Simulation summary

r²SCAN predicts that V3GdO6 (P212121) has a density of 6.17 g/cm^3, a signed distance to the hull of all other phases (positive above) of 11 meV per atom and an E_coh per atom of 6.45 eV/atom.

r²SCAN predicts that Tl2Te (P63/mmc) has a density of 7.98 g/cm^3, a signed distance to the hull of all other phases (positive above) of 22 meV per atom, an E_coh per atom of 2.49 eV/atom and a DOS(E_F) of 0.02 per eV per atom. Experiment gives Tl2Te (C2/c) a cohesive energy of 2.22 eV per atom (heats of formation).

r2SCAN+rVV10 predicts that ordered Cs0.5Na0.5Ta13Bi2 (P4mm) has a density of 14.43 g/cm^3, a signed distance to the hull of all other phases (positive above) of 57 meV per atom, an E_coh per atom of 7.16 eV/atom and a DOS(E_F) of 0.98 per eV per atom.

r²SCAN predicts that Cu5Pt4 (I4/mmm) has a density of 15.13 g/cm^3, a signed distance to the hull of all other phases (positive above) of 75 meV per atom, an E_coh per atom of 4.79 eV/atom and a DOS(E_F) of 0.61 per eV per atom.

r2SCAN+rVV10 predicts that AlCsTe2 (C2/c) has a density of 4.31 g/cm^3, a signed distance to the hull of all other phases (positive above) of -94 meV per atom and an E_coh per atom of 3.38 eV/atom.

r2SCAN+rVV10 gives Mg2SiSe4 (I-4) a density of 3.70 g/cm^3, a signed distance to the hull of all other phases (positive above) of 72 meV per atom and an E_coh per atom of 3.76 eV/atom.

r2SCAN+rVV10 predicts that ordered BeSn0.5Si0.5P2 (I-4) has a density of 3.31 g/cm^3, a signed distance to the hull of all other phases (positive above) of 15 meV per atom and an E_coh per atom of 4.14 eV/atom.

r2SCAN+U predicts that Co8OsO4(SO4)7 (P1) has a density of 4.27 g/cm^3 and a signed distance to the hull of all other phases (positive above) of 103 meV per atom.

r²SCAN predicts that ZrTe2O6 (P21/c) has a density of 4.73 g/cm^3, a signed distance to the hull of all other phases (positive above) of 23 meV per atom and an E_coh per atom of 4.98 eV/atom.

r²SCAN gives Sn2Ti4O9 (P321) a density of 4.52 g/cm^3, a signed distance to the hull of all other phases (positive above) of 113 meV per atom, an E_coh per atom of 6.12 eV/atom and a DOS(E_F) of 0.35 per eV per atom.

r2SCAN+U predicts that Sc2FeNi3Li2O8 (C2) has a density of 5.06 g/cm^3 and a signed distance to the hull of all other phases (positive above) of 27 meV per atom.

r2SCAN+rVV10 predicts that Th2SiTe2 (R-3m) has a density of 7.22 g/cm^3, a signed distance to the hull of all other phases (positive above) of 186 meV per atom and an E_coh per atom of 5.55 eV/atom.

r2SCAN+U gives WCoRb2Te2O12 (C2/m) a density of 5.69 g/cm^3 and a signed distance to the hull of all other phases (positive above) of 18 meV per atom.

r²SCAN predicts that RbScHf2Se6 (P-31m) has a density of 4.93 g/cm^3, a signed distance to the hull of all other phases (positive above) of -27 meV per atom and an E_coh per atom of 4.99 eV/atom.

r2SCAN+rVV10 gives AgYBaTe3 (Cmcm) a density of 6.19 g/cm^3, a signed distance to the hull of all other phases (positive above) of -32 meV per atom and an E_coh per atom of 4.37 eV/atom.

r2SCAN+rVV10 gives ordered Hg0.6Cd0.4BeTe2 (I-42d) a density of 6.43 g/cm^3, a signed distance to the hull of all other phases (positive above) of 15 meV per atom and an E_coh per atom of 2.84 eV/atom.

GGA-PBEsol predicts that ZnMn2W (Fm-3m) has a density of 12.02 g/cm^3, a signed distance to the hull of all other phases (positive above) of 176 meV per atom and a DOS(E_F) of 0.84 per eV per atom.

r²SCAN gives Mn4Y3CaSrNaK2O16 (P21/m) a density of 4.71 g/cm^3 and an E_coh per atom of 5.45 eV/atom.

r²SCAN predicts that alpha-AgSO4 (C2/c) has a density of 4.30 g/cm^3, a signed distance to the hull of all other phases (positive above) of -19 meV per atom and an E_coh per atom of 3.88 eV/atom.

r²SCAN predicts that PbAl2O4 (Ama2) has a density of 5.47 g/cm^3, a signed distance to the hull of all other phases (positive above) of 18 meV per atom and an E_coh per atom of 5.75 eV/atom. In the lab, PbAl2O4 (P21) shows a density of 5640 kg/m³.

r²SCAN gives CdTa2C (R-3m) a density of 13.07 g/cm^3, an E_coh per atom of 6.59 eV/atom and a DOS(E_F) of 0.419 per eV per atom.

r2SCAN+U+rVV10 gives AlNi4Mg12Ca2LiO20 (C2/m) a density of 4.19 g/cm^3 and a signed distance to the hull of all other phases (positive above) of 48 meV per atom.

r²SCAN gives CaNaOF (P4/mmm) a density of 3.04 g/cm^3 and an E_coh per atom of 4.52 eV/atom.

r²SCAN predicts that Ge2Ir3O10 (Cmmm) has a density of 9.60 g/cm^3, a signed distance to the hull of all other phases (positive above) of 49 meV per atom, an E_coh per atom of 5.08 eV/atom and a DOS(E_F) of 0.28 per eV per atom.

r²SCAN predicts that SrBaSi3O8 (P21/c) has a density of 3.66 g/cm^3, a signed distance to the hull of all other phases (positive above) of 50 meV per atom and an E_coh per atom of 6.28 eV/atom.

r²SCAN predicts that Ca3SiO5 (P4/nmm) has a density of 3.08 g/cm^3, a signed distance to the hull of all other phases (positive above) of 19 meV per atom and an E_coh per atom of 6.07 eV/atom. In the lab, Ca3SiO5 (hexagonal, R3m) shows a density of 3.224 g/cm³.

r²SCAN gives SrPd4B (P6/mmm) a density of 8.71 g/cm^3, a signed distance to the hull of all other phases (positive above) of 7 meV per atom, an E_coh per atom of 4.61 eV/atom and a DOS(E_F) of 0.30 per eV per atom.

r²SCAN predicts that RuSb2 (Pa-3) has a density of 8.55 g/cm^3, an E_coh per atom of 3.75 eV/atom and a DOS(E_F) of 0.891 per eV per atom. Measurements on RuSb2 (loellingite, Pnnm) find a density of 9.18 g/cm³ (298 K).

r²SCAN gives RhSr (Cmcm) a density of 5.74 g/cm^3, a signed distance to the hull of all other phases (positive above) of 2 meV per atom, an E_coh per atom of 3.85 eV/atom and a DOS(E_F) of 0.57 per eV per atom.

r²SCAN predicts that ordered PdIn0.5Al0.5 (P4/mmm) has a density of 9.30 g/cm^3, a signed distance to the hull of all other phases (positive above) of 25 meV per atom, an E_coh per atom of 4.27 eV/atom and a DOS(E_F) of 0.32 per eV per atom.

r²SCAN gives Cs2LiAlAs2 (Ibam) a density of 4.23 g/cm^3, a signed distance to the hull of all other phases (positive above) of -47 meV per atom and an E_coh per atom of 2.83 eV/atom.

r²SCAN gives CuScS2 (P3m1) a density of 3.96 g/cm^3, a signed distance to the hull of all other phases (positive above) of -30 meV per atom and an E_coh per atom of 4.95 eV/atom.